crystal & space group & case & functional & result \\
\hline
Ga$_2$Ho & Fd$\bar{3}$m, No. 227 & fixed HoAl$_2$ cell & DFT (PBEsol) & mean nearest-neighbour (NN) spacing 2.903 Å; average nearest-neighbor distance at the 6-coordinate Ga site 2.746 Å \\
Ag2MnSiSe4 & I-4 & on the lattice of Na2MnSiSe4 & DFT (r2SCAN) & mean nearest-neighbour (NN) spacing 2.490 Å; average nearest-neighbor distance at the 4-coordinate Ag site 2.857 Å \\
GaCo$_3$Ru$_2$ & Cmmm, No. 65 & fixed Fe$_2$Co$_3$Ga cell & DFT (PBEsol) & mean nearest-neighbour (NN) spacing 2.386 Å; average nearest-neighbor distance at the 8-coordinate Ru site 2.496 Å \\
Rb$_4$F$_3$Br & Pmmm, No. 47 & fixed Cs$_4$F$_3$Br cell & hybrid DFT (HSE06) & mean nearest-neighbour (NN) spacing 3.055 Å; mean first-shell distance at the Rb site 3.162 Å \\
PtSnS$_3$Te & P3m1, No. 156 & ε = +1.6% along [11$\bar{2}$0], all other strain components zero & r2SCAN+rVV10 & mean nearest-neighbour (NN) spacing 2.554 Å; minimum first-shell coordination distance d$_{min}$ of Pt 2.422 Å; maximum first-shell bond length around platinum 2.439 Å \\
Cu$_7$Nb$_6$ & R$\bar{3}$m, No. 166 & fixed Nb$_6$Pt$_7$ cell & DFT (r2SCAN) & mean nearest-neighbour (NN) spacing 2.655 Å; mean first-shell distance at the Cu site 2.795 Å \\
Ag2ZnGa2S5 & Cm & -1.5% biaxial strain in the (001) plane, other dimensions held & DFT (r2SCAN) & mean nearest-neighbour (NN) spacing 2.304 Å; minimum first-shell coordination distance d$_{min}$ of Ag 2.486 Å; maximum first-shell bond length around silver 2.533 Å \\
ordered Mg$_{0.75}$Zn$_{0.25}$S$_{0.5}$Se$_{0.5}$ & P3m1, No. 156 & fixed Cd$_3$ZnS$_2$Se$_2$ cell & DFT (r2SCAN) & mean nearest-neighbour (NN) spacing 2.530 Å; average nearest-neighbor distance at the 4-coordinate Mg site 2.569 Å \\
Zr3Pd4As4 & I-42m & on the lattice of Zr3Pd4Sb4 & DFT (r2SCAN) & mean nearest-neighbour (NN) spacing 2.689 Å; average nearest-neighbor distance at the 4-coordinate As site 2.738 Å \\
Ba2ZnMg & Imm2 & on the lattice of Ba2ZnAl & DFT (r2SCAN) & mean nearest-neighbour (NN) spacing 3.082 Å; average nearest-neighbor distance at the 2-coordinate Mg site 2.695 Å \\
HfLuN$_2$ & R$\bar{3}$m, No. 166 & fixed YHfN$_2$ cell & DFT (PBEsol) & mean nearest-neighbour (NN) spacing 2.300 Å; average nearest-neighbor distance at the 6-coordinate Lu site 2.379 Å \\
RuTaSc & Pmmm, No. 47 & fixed HfScRu cell & DFT (r2SCAN) & mean nearest-neighbour (NN) spacing 2.845 Å; mean first-shell distance at the Ta site 3.003 Å \\
CuIrRuNb & Pmmm, No. 47 & +2.4% equibiaxial strain in (001), other strain components zero & DFT (r2SCAN) & mean nearest-neighbour (NN) spacing 2.727 Å; minimum first-shell coordination distance d$_{min}$ of Nb 2.727 Å; maximum first-shell bond length around niobium 2.836 Å \\
Cs$_2$PoI$_6$ & Fm$\bar{3}$m, No. 225 & +4.5% equibiaxial strain in (110), other strain components zero & DFT (r2SCAN) & mean nearest-neighbour (NN) spacing 3.295 Å; minimum first-shell coordination distance d$_{min}$ of I 3.022 Å; maximum first-shell bond length around iodine 3.029 Å \\
IrHf$_5$ & C2/m, No. 12 & fixed Ta$_5$Ir cell & DFT (r2SCAN) & mean nearest-neighbour (NN) spacing 2.730 Å; mean first-shell distance at the Hf site 2.993 Å \\
CuCN & P6mm, No. 183 & +2.4% equibiaxial strain in (11$\bar{2}$0), other strain components zero & DFT (r2SCAN) & mean nearest-neighbour (NN) spacing 1.400 Å; minimum first-shell coordination distance d$_{min}$ of N 1.169 Å; maximum first-shell bond length around nitrogen 1.169 Å \\
Sn$_2$AgCa & P4/nmm, No. 129 & fixed CaAgBi$_2$ cell & DFT (PBEsol) & mean nearest-neighbour (NN) spacing 3.079 Å; mean first-shell distance at the Sn site 3.371 Å \\
Ba4Hf3S10 & I4/mmm & +2.4% shear strain between [100] and [001] & DFT (r2SCAN) & mean nearest-neighbour (NN) spacing 2.674 Å; minimum first-shell coordination distance d$_{min}$ of Ba 3.122 Å; maximum first-shell bond length around barium 3.601 Å \\
Al$_4$Rh$_7$CoMn$_4$ & P$\bar{4}$3m, No. 215 & fixed Mn$_4$CoCu$_7$Al$_4$ cell & DFT (PBEsol) & mean nearest-neighbour (NN) spacing 2.496 Å; average nearest-neighbor distance at the 8-coordinate Rh site 2.524 Å \\
InSe & - & sheet, +1.6% uniaxial strain along a shortest lattice vector & DFT (r2SCAN) & mean nearest-neighbour (NN) spacing 2.651 Å; geometric thickness (center to center of the outermost atoms) 5.304 Å; minimum first-shell coordination distance d$_{min}$ of In 2.651 Å; maximum first-shell bond length around indium 2.798 Å; in-plane transverse strain -0.467 % \\
CrRuAs$_2$ & Pmc2$_1$, No. 26 & fixed RuCrP$_2$ cell & DFT (PBEsol) & mean nearest-neighbour (NN) spacing 2.311 Å; average nearest-neighbor distance at the 8-coordinate As site 2.443 Å \\
BaSbO$_3$ & C2/m, No. 12 & ε = +2.25% along [001], all other strain components zero & hybrid DFT (HSE06) & mean nearest-neighbour (NN) spacing 2.201 Å; minimum first-shell coordination distance d$_{min}$ of Sb 2.011 Å; maximum first-shell bond length around antimony 2.276 Å \\
In3Al2P5 & R3m & -3% biaxial strain in the (11-20) plane, other dimensions held & DFT (r2SCAN) & mean nearest-neighbour (NN) spacing 2.396 Å; minimum first-shell coordination distance d$_{min}$ of P 2.305 Å; maximum first-shell bond length around phosphorus 2.503 Å \\
AlTi$_2$C MAX phase & P6$_3$/mmc, No. 194 & ε = -3% along [1$\bar{1}$00], all other strain components zero & DFT (r2SCAN) & mean nearest-neighbour (NN) spacing 2.266 Å; minimum first-shell coordination distance d$_{min}$ of C 2.068 Å; maximum first-shell bond length around carbon 2.095 Å \\